LDA predicts that tetragonal FeHgPt₂(110) (space group P4/mmm) (t_film = 8.1 Å) (remark: doubtful: it includes the strain energy of another functional's geometry) has a γ_surf of 2.3 J/m^2.

r2SCAN predicts that trigonal AlIn₂P₂Sb(11-20) (space group P-3m1) (t_film = 7.6 Å) has a γ_surf of 0.3 J/m^2.

PBEsol predicts that monoclinic Lu₄OS₅(100) (space group C2) (t_film = 9.8 Å) has a γ_surf of 0.7 J/m^2.

PET-OMAD-S (machine-learned potential) gives orthorhombic AlAs₂Ga(010) (space group Pmc2₁) (t_film = 20.8 Å) a γ_surf of 0.7 J/m^2.

rVV10 gives a (110) slab of rutile (titanium dioxide) (t_film = 9.7 Å) (remark: doubtful: it includes the strain energy of another functional's geometry) a γ_surf of 1.1 J/m^2. In the lab, TiO2 (rutile, P42/mnm) shows a mean surface energy of 2.2 J/m² (anhydrous surface).

r2SCAN gives tetragonal MoNTi(110) (space group I4₁md) (t_film = 5.9 Å) a γ_surf of 2.8 J/m^2.

MACE-MPA-0 (machine-learned potential) gives the (001) surface of SnSiO4 (space group P-421m) (11.9 Å film) a γ_surf of 2.2 J/m^2.

PET-OMat-S (machine-learned potential) gives the (11-20) surface of NiPd (space group R-3m) (5.3 Å film) a γ_surf of 1.8 J/m^2.

PBE gives β-iron monoboride(001) (t_film = 5.9 Å) (remark: doubtful: it includes the strain energy of another functional's geometry) a γ_surf of 2.7 J/m^2.

LDA predicts that monoclinic HfO₆SnZn₂(010) (space group P2₁/c) (t_film = 8.0 Å) (remark: doubtful: it includes the strain energy of another functional's geometry) has a γ_surf of 1.6 J/m^2.

BLYP+D3(BJ) gives ilmenite-type magnesium metastannate(0001) (t_film = 9.5 Å) (remark: doubtful: it includes the strain energy of another functional's geometry) a γ_surf of 1.6 J/m^2.

RPBE gives rhombohedral zinc silicon nitride(11-20) (space group R-3m) (t_film = 8.5 Å) (remark: doubtful: it includes the strain energy of another functional's geometry) a γ_surf of 1.6 J/m^2.